formula  space group  case  functional  remark  result
W(110), with half a layer of O in threefold hollows (2×1), after adsorbing 3.5 F per nm²  -  reaction 1/2 F2(g) → F(surface), 1.13 nm² cell  rev-vdW-DF2//r²SCAN+rVV10  r2SCAN+rVV10 missed its lab check  mean reaction energy (from zero up to this coverage) -3.76 eV
Zr in place of one Co atom 1.9 Å below the ferromagnetic Co(0001) surface  -  -  BEEF-vdW on rescaled rev-vdW-DF2 geometries  the same calculation in rev-vdW-DF2 missed its lab check on pure metals  substitution energy (Zr taken from solid Zr, Co returned to ferromagnetic solid Co) 0.24 eV; segregation energy (from the like site 4.0 Å deep, negative if this site is favored) -0.10 eV
O-deficient site (V_O) with added N close to the a-HfO₂/a-SiO₂ interface  -  at a depth of 2.7 Å in amorphous HfO₂ from interface 1  HISS  one site in one model; a metastable level in HSE06; the same calculation in HSE06 missed its lab check  transition level above valence band of amorphous HfO2 (+1/0) 2.65 eV; transition level above valence band of amorphous HfO2 (0/-1) 2.92 eV
β-Si₃N₄(0001) with surface densities of 6.0 nm⁻² for NH₂ and 6.0 nm⁻² for NH  -  band of the free N-H stretch of hydrogen-bonded NH2 bonded to Si (the lower in wavenumber of 2 such; one mode per cell) at the reacting site before the step N-H* + N-Hf(NH2)3* → (N)2Hf(NH2)2* + NH3 (earlier: HfCl4 binds at N-H and loses Cl as HCl, then NH3 replaces the grafted group's Cl with NH2, releasing HCl (three times)), simulation cell of 1.5 nm²  r²SCAN+rVV10  not checked against measurements  infrared intensity (per cell, field normal to the surface) 0.2 km/mol
the aqueous cleavage of the Ge-O bond of GeF3-OSi(OH)3 (a cluster model of a silicate of Ge) by HCl  -  3 further explicit waters, etchant at 1 mol/L, its parts already together, associative path  ωB97M-V/SMD//B3LYP-D4  this method missed its lab check  Gibbs energy barrier at 25 °C (largest rise from the reactants or any minimum reached first) 28.6 kJ/mol; log10 of the Eyring rate per bond in s⁻¹ (25 °C, 1 mol/L of preassociated etchant) 7.8
gaseous WF6(thf)  -  name: hexafluoro(tetrahydrofuran)tungsten  G0W0@ωB97X-D3(BJ)//ωB97X-D3(BJ)  not checked against measurements  binding energy of occupied level 25 (counted from the highest, with levels of like energy grouped) 25.0 eV; binding energy of occupied level 26 (counted from the highest, with levels of like energy grouped) 26.1 eV; binding energy of occupied level 27 (counted from the highest, with levels of like energy grouped) 33.3 eV; binding energy of occupied level 28 (counted from the highest, with levels of like energy grouped) 36.1 eV; binding energy of occupied level 29 (counted from the highest, with levels of like energy grouped) 37.1 eV
hydroxylated monoclinic HfO2(-111), with 2.3 terminal OH and 2.3 bridging OH per nm²  -  band of the Hf-O stretch of OH bonded to Hf (3 modes per cell), 1.3 nm² cell  PBEsol  not checked against measurements  infrared intensity (per cell, field normal to the surface) 57 km/mol
indium gallium zinc oxide  R3m, No. 160  gold substitutional on zinc, ordered approximant, net defect charge +1 e, 1×10²⁶ defects/m³, e-ph scattering omitted  HSE06 (partly with r²SCAN force constants) + T-matrix and Boltzmann transport  the same calculation in r2SCAN missed its lab check on dopants that give free carriers; the defect's scattering is probably a little low; the real, disordered material conducts heat much less well  mean phonon-defect scattering rate from the force-constant change alone (0.5 THz) 0.023 ns⁻¹; mean phonon-defect scattering rate from the force-constant change alone (2 THz) 11 ns⁻¹
a-InZnO (In:Zn = 1:3)  -  O atom (bonded to 1 In and 3 Zn; to 1 In and 2 Zn without the defect; 3.52 Å from the defect) at interstitial H (charge -1; as a hydroxyl; nearest metals Zn at 2.2 Å, Zn at 2.4 Å, Zn at 2.5 Å, Zn at 2.5 Å and Zn at 2.6 Å)  r²SCAN  such values missed their lab check; a learned potential made the glass; it may ionize in a larger cell; metals trap two of the electrons, and in HSE06 such forms are almost never as stable as charge +1  quadrupole coupling C_Q of ¹⁷O -2.51 MHz; field-gradient asymmetry η 0.57
F–H bond cleavage in adsorbed HF, leaving F* and H*, on CoSi₂(110) with mixed Co/Si termination  -  -  harmonic transition-state theory on RPBE//rev-vdW-DF2  -  log10 of the forward rate constant in s⁻¹ (200 °C) 6.8; log10 of the forward rate constant in s⁻¹ (300 °C) 7.6; log10 of the forward rate constant in s⁻¹ (400 °C) 8.1; log10 of the backward rate constant in s⁻¹ (300 °C, per site at unit coverages) -0.2; log10 of the reaction probability per collision from the gas (300 °C) -6.0
SiO₂/Si₀.₅Ge₀.₅(001) strained to Si  -  interstitial H (charge -1; 2.0 Å into the amorphous SiO2 from the interface; nearest its centre are H at 0.0 Å, Si at 1.5 Å and O at 2.4 Å) in a stack  PBEsol on HSE06 geometries  atoms' shifts narrowly missed their lab check; one small model of the interface; the alloy is an ordered stand-in  initial-state Si 2p binding-energy shift caused by the defect (one atom 3.4 Å from the defect's centre) -0.21 eV; initial-state O 1s binding-energy shift caused by the defect (one atom 3.5 Å from the defect's centre) -0.22 eV; initial-state Si 2p binding-energy shift caused by the defect (one atom 3.6 Å from the defect's centre) -0.27 eV; initial-state O 1s binding-energy shift caused by the defect (one atom 3.8 Å from the defect's centre) -0.17 eV
gallium nitride  P6₃mc, No. 186  brittle cleavage along a (101̄0) sheet of B solutes occupying Ga lattice sites, wurtzite-type, 1 B per 4 planar primitive cells (1.51 at./nm²), electrically neutral cell, fracture through the 1.84 Å gap between atomic planes, Ga and N in the outermost layer of each face  PBEsol on rescaled r²SCAN geometries  not checked against measurements  change in the rigid work of separation per B atom (from the pure crystal's) 0.33 eV; peak traction (in rigid separation, estimated at r2SCAN's peak opening) 37.1 GPa; relative change in the peak traction (from the pure crystal's, estimated at r2SCAN's peak opening) 3.0 %
Zn-doped zinc-blende BeO (16.7% of cations replaced)  -  σ = 0, single SQS configuration, Be₄₀Zn₈O₄₈  r²SCAN  not checked against measurements  energy relative to the wurtzite phase 8.6 meV per formula unit
interstitial H in amorphous In-Sn-Zn oxide (In:Sn:Zn = 3:1:2)  -  145-atom sample no. 3  HSE06 (relaxed in HSE06)  a learned potential made the glass; not checked against measurements; the RPA puts such levels lower in energy  transition level below conduction band (+1/-1, between each charge's most stable site, counting only the hydride at -1) -1.23 eV; transition level below conduction band (+1/-1, between each charge's most stable site) -0.73 eV
the gas-phase dissociative ionization e⁻ + ZnMe2(OMe2) → ZnMe2⁺ + Me2O + 2 e⁻  -  -  CCSD(T)//ωB97X-D3(BJ)  not checked against measurements  thermochemical threshold energy at 0 K 9.33 eV
monoclinic zirconia  -  boron substitutional on zirconium, -1 charge state, B relaxed away from the lattice site into an interstitial–vacancy pair-like configuration, without free-carrier scattering, 1e20 defects per cm³, axes with a < b < c  HSE06 (partly with r²SCAN force constants) + T-matrix and Boltzmann transport  the same calculation in r2SCAN missed its lab check on dopants that give free carriers; the defect's scattering is probably a little low; the host's anharmonic force constants fit less well than usual  lattice thermal conductivity at 300 K (along b) 9.09 W/(m K)
reaction step Ta(CH₃O)₂(NH₂)(ad) → Ta(CH₃OH)(CH₃O)(NH)(ad) over ε-TaN(101̄1) with nitrogen termination  -  -  r²SCAN+rVV10//rev-vdW-DF2  this method puts whole depositions too far uphill  reaction energy (each species adsorbed separately) 0.85 eV
sulfur substituting for copper at the (211) twin boundary in θ-CuAl₂  -  substitutional at the most compressed Cu site, one solute per 0.74 nm²  r²SCAN  not checked against measurements  segregation energy from its most stable form, off the lattice sites beside an empty Cu site, in bulk CuAl2 (negative if bound) 0.12 eV
tungsten mononitride  Pm3̄m, No. 221  chlorine diffusing interstitially, at the energy minimum Cl displaces one N atom and sits on its lattice site  r²SCAN + harmonic transition-state theory  not checked against measurements; the lowest interstitial has a host atom off its site, which may take a high barrier to reach; in the undisturbed crystal it would dissolve less, bind to vacancies much more strongly and perhaps move faster; one saddle of the network is mostly a move of host atoms, with an assumed prefactor; a lower path may have been missed  log10 of the diffusivity in m²/s (100 °C) -85.2; log10 of the diffusivity in m²/s (400 °C) -50.8; log10 of the diffusivity in m²/s (800 °C) -34.8; activation energy of diffusion (Arrhenius slope at 400 °C) 5.72 eV; log10 of the diffusion prefactor D0 in m²/s (400 °C) -8.0
zincblende indium phosphide  F4̄3m, No. 216  complex of a phosphorus-on-indium antisite defect and a phosphorus-on-indium antisite defect, charge +2, atom: P with 4 P at 2.23 to 2.26 Å, part of the defect  HSE06 ΔSCF on r²SCAN geometries  such values missed their lab check, which had only other elements; one k-point can split like atoms by about 0.3 eV  core-level P 2p binding-energy shift (relative to the perfect crystal) 3.11 eV
splitting of the Ge-Ge bond by HF under aqueous conditions in the GeH₂(GeH₃)-GeH₃ cluster representing germanium  -  adduct-free direct pathway, 1 M etchant, 4 added explicit waters  PBE0-D3(BJ)/SMD//B3LYP-D4  this method missed its lab check; a structure keeps a stray imaginary mode; ωB97M-V's barriers for Ge and SiGe are far above those from measured etch rates  Gibbs energy barrier at 25 °C (largest rise from the reactants or any minimum reached first) 158.8 kJ/mol; log10 of the Eyring rate per bond in s⁻¹ (25 °C, 1 mol/L of etchant) -15.0
a-GaZnO (Ga:Zn = 5:1)  -  O atom (bonded to 2 Ga and 1 Zn; 3.58 Å from the defect) at interstitial H (charge -1; as a hydroxyl; nearest metals Ga at 2.3 Å, Ga at 2.5 Å, Ga at 2.6 Å, Zn at 2.7 Å and Ga at 2.9 Å)  r²SCAN  such values missed their lab check; a learned potential made the glass; metals trap two of the electrons; the sign means little, as η is near 1  quadrupole coupling C_Q of ¹⁷O 4.32 MHz; field-gradient asymmetry η 0.92
surface Al–CH₃CH(CH₂)CH₃ bond scission, Al(CH₃CH(CH₂)CH₃)3F* → Al(CH₃CH(CH₂)CH₃)2F* + CH₃CH(CH₂)CH₃*, on the Al-terminated (110) surface of D023 ZrAl₃  -  -  optB88-vdW//rev-vdW-DF2  this method puts whole depositions too far uphill  reaction energy (each species adsorbed separately) -0.15 eV
As dangling bond (backed by one Al, one Ga and one In) with added NH2 near the interface of Al2O3 on As-terminated In0.5Ga0.5As(001)  -  interface 2: In₀.₅Ga₀.₅As(001)/Al₂O₃, lower In₀.₅Ga₀.₅As face, As termination, 0.8 Å into In₀.₅Ga₀.₅As  r²SCAN  one site in one model; the site was built around H, so may be tight; a lower structure may be missing; the passivant also bonds to other atoms; not checked against measurements  binding energy (positive if bound) relative to a free NH2 radical (Fermi level at the CBM of In0.5Ga0.5As) 2.86 eV